Simulation summary

With r²SCAN+rVV10, we obtain for one NH3 molecule in SiO$_2$ in a low-density amorphous state (diffusion bottleneck of a single cell, in an Si8O8 ring, centered 2.74 Å from the closest atom of the guest-free glass, closest contact d(H–O) = 2.21 Å) (remark: not checked against measurements; the glass is a bond-switching model; the top is approximate, as no saddle converged) a gas permeation barrier, taken as the maximum insertion energy along the easiest path through the glass with respect to the free gas of -0.16 eV, a diffusion barrier (highest point on the lowest-barrier path through the glass, relative to the lowest-energy site) of 0.52 eV and a change in the permeation barrier due to zero-point motion of 0.06 eV.